Compound; Symmetry; System; Method; r²SCAN bandgap before the G₀W₀ correction [eV]
rhombohedral F₆MnZn; No. 148; start: r²SCAN; DFT (r2SCAN); 3.01
MgNiO2; P4/mmm; start: r²SCAN; DFT (r2SCAN); 2.49